Formula	System	Theory	Remark	Result
free pair of neutral krypton and niobium atoms	lowest-lying state found, central collision (b = 0), energy in the centre-of-mass frame	scalar-relativistic MP2	not checked against measurements	minimum interatomic separation R_min in a collision at 1000 eV 0.636 Å; minimum interatomic separation R_min in a collision at 3000 eV 0.458 Å
free pair of neutral arsenic and tungsten atoms	lowest-lying state found, central collision (b = 0), energy in the centre-of-mass frame	scalar-relativistic Hartree-Fock	not checked against measurements; lacks spin-orbit coupling, which matters here	minimum interatomic separation R_min in a collision at 1 eV 2.027 Å; minimum interatomic separation R_min in a collision at 3 eV 1.895 Å; minimum interatomic separation R_min in a collision at 10 eV 1.676 Å; minimum interatomic separation R_min in a collision at 30 eV 1.438 Å; minimum interatomic separation R_min in a collision at 100 eV 1.152 Å; minimum interatomic separation R_min in a collision at 300 eV 0.902 Å
free pair of neutral krypton and barium atoms	lowest-lying state found, central collision (b = 0), energy in the centre-of-mass frame	scalar-relativistic MP2	not checked against measurements	minimum interatomic separation R_min in a collision at 1000 eV 0.699 Å; minimum interatomic separation R_min in a collision at 3000 eV 0.4909 Å
an isolated pair of neutral W and Hg atoms	lowest electronic state found, head-on collision, by centre-of-mass energy	scalar-relativistic PBE0	not checked against measurements; lacks spin-orbit coupling, which matters here	minimum interatomic separation R_min in a collision at 1 eV 2.287 Å; minimum interatomic separation R_min in a collision at 3 eV 2.105 Å; minimum interatomic separation R_min in a collision at 10 eV 1.843 Å; minimum interatomic separation R_min in a collision at 30 eV 1.567 Å; minimum interatomic separation R_min in a collision at 100 eV 1.267 Å
free pair of neutral carbon and krypton atoms	lowest-lying state found, central collision (b = 0), energy in the centre-of-mass frame	scalar-relativistic r²SCAN	not checked against measurements	minimum interatomic separation R_min in a collision at 1000 eV 0.3861 Å; minimum interatomic separation R_min in a collision at 3000 eV 0.2378 Å
free pair of neutral beryllium and germanium atoms	lowest-lying state found, central collision (b = 0), energy in the centre-of-mass frame	scalar-relativistic r²SCAN	not checked against measurements	minimum interatomic separation R_min in a collision at 1 eV 1.598 Å; minimum interatomic separation R_min in a collision at 3 eV 1.486 Å; minimum interatomic separation R_min in a collision at 10 eV 1.254 Å; minimum interatomic separation R_min in a collision at 30 eV 0.974 Å; minimum interatomic separation R_min in a collision at 100 eV 0.698 Å; minimum interatomic separation R_min in a collision at 300 eV 0.4982 Å
an isolated pair of neutral Ni and Hf atoms	lowest electronic state found, head-on collision, by centre-of-mass energy	scalar-relativistic r²SCAN	not checked against measurements	minimum interatomic separation R_min in a collision at 300 eV 0.844 Å; minimum interatomic separation R_min in a collision at 1000 eV 0.641 Å; minimum interatomic separation R_min in a collision at 3000 eV 0.467 Å
an isolated pair of neutral Cd and Sb atoms	lowest electronic state found, head-on collision, by centre-of-mass energy	scalar-relativistic ωB97M-V	not checked against measurements	minimum interatomic separation R_min in a collision at 1000 eV 0.725 Å; minimum interatomic separation R_min in a collision at 3000 eV 0.524 Å
an isolated pair of neutral S and Zn atoms	lowest electronic state found, head-on collision, by centre-of-mass energy	scalar-relativistic r²SCAN	not checked against measurements	minimum interatomic separation R_min in a collision at 1000 eV 0.4879 Å; minimum interatomic separation R_min in a collision at 3000 eV 0.325 Å
an isolated pair of neutral Fe and Tl atoms	lowest electronic state found, head-on collision, by centre-of-mass energy	scalar-relativistic LDA	not checked against measurements; lacks spin-orbit coupling, which matters here	minimum interatomic separation R_min in a collision at 1 eV 1.910 Å; minimum interatomic separation R_min in a collision at 3 eV 1.815 Å; minimum interatomic separation R_min in a collision at 10 eV 1.631 Å; minimum interatomic separation R_min in a collision at 30 eV 1.408 Å; minimum interatomic separation R_min in a collision at 100 eV 1.132 Å
an isolated pair of neutral Rh and Pd atoms	lowest electronic state found, head-on collision, by centre-of-mass energy	scalar-relativistic r²SCAN	not checked against measurements	minimum interatomic separation R_min in a collision at 1 eV 1.859 Å; minimum interatomic separation R_min in a collision at 3 eV 1.770 Å; minimum interatomic separation R_min in a collision at 10 eV 1.607 Å; minimum interatomic separation R_min in a collision at 30 eV 1.401 Å; minimum interatomic separation R_min in a collision at 100 eV 1.149 Å; minimum interatomic separation R_min in a collision at 300 eV 0.919 Å
an isolated pair of neutral Ga and Pb atoms	lowest electronic state found, head-on collision, by centre-of-mass energy	scalar-relativistic CCSD(T)	not checked against measurements; lacks spin-orbit coupling, which matters here	minimum interatomic separation R_min in a collision at 1 eV 2.022 Å; minimum interatomic separation R_min in a collision at 3 eV 1.893 Å; minimum interatomic separation R_min in a collision at 10 eV 1.671 Å; minimum interatomic separation R_min in a collision at 30 eV 1.432 Å; minimum interatomic separation R_min in a collision at 100 eV 1.164 Å
an isolated pair of neutral Cl and Ge atoms	lowest electronic state found, head-on collision, by centre-of-mass energy	scalar-relativistic PBE0	not checked against measurements	minimum interatomic separation R_min in a collision at 1 eV 1.631 Å; minimum interatomic separation R_min in a collision at 3 eV 1.569 Å; minimum interatomic separation R_min in a collision at 10 eV 1.433 Å; minimum interatomic separation R_min in a collision at 30 eV 1.239 Å; minimum interatomic separation R_min in a collision at 100 eV 0.968 Å; minimum interatomic separation R_min in a collision at 300 eV 0.721 Å
free pair of neutral indium and iodine atoms	lowest-lying state found, central collision (b = 0), energy in the centre-of-mass frame	scalar-relativistic r²SCAN	not checked against measurements	minimum interatomic separation R_min in a collision at 1000 eV 0.735 Å; minimum interatomic separation R_min in a collision at 3000 eV 0.530 Å
free pair of neutral argon and thallium atoms	lowest-lying state found, central collision (b = 0), energy in the centre-of-mass frame	scalar-relativistic Hartree-Fock	not checked against measurements	minimum interatomic separation R_min in a collision at 300 eV 0.875 Å; minimum interatomic separation R_min in a collision at 1000 eV 0.631 Å; minimum interatomic separation R_min in a collision at 3000 eV 0.4408 Å
free pair of neutral molybdenum and barium atoms	lowest-lying state found, central collision (b = 0), energy in the centre-of-mass frame	scalar-relativistic CCSD(T)	not checked against measurements	minimum interatomic separation R_min in a collision at 10 eV 1.755 Å; minimum interatomic separation R_min in a collision at 30 eV 1.524 Å; minimum interatomic separation R_min in a collision at 100 eV 1.243 Å; minimum interatomic separation R_min in a collision at 300 eV 0.978 Å; minimum interatomic separation R_min in a collision at 1000 eV 0.714 Å; minimum interatomic separation R_min in a collision at 3000 eV 0.514 Å